Computed values

DD-PBE0 on HSE06 geometries predicts that copper substituting for silicon in 3C-silicon carbide (space group No. 216) (3C polytype, charge 0, spin 3/2, about Td symmetry, nucleus: Si with 4 C at 1.88 to 1.89 Å, 5.34 Å from the atom with the most spin, mean of 12 alike) (remark: the isotropic part lacks core polarization) has an isotropic part of the ²⁹Si hyperfine tensor of 0.52 MHz and an A_dip(²⁹Si) (A∥ = A_iso + 2A_dip) of -0.06 MHz.